Calculated properties

1. MgSb2Se4 (space group Pnma): r2SCAN with the gap of HSE06, with independent particles largest principal refractive index at 1310 nm 3.70